Computed values

When orthorhombic IrAgPtNiAl$_{4}$ (Amm2, no. 38) is calculated with vdW-DF2 (remark: doubtful: it includes the strain energy of another functional's geometry), the mixing energy relative to IrPt$_{2}$NiAl$_{4}$ and IrAg$_{2}$NiAl$_{4}$ in the I4mm structure is 8.826 meV per atom.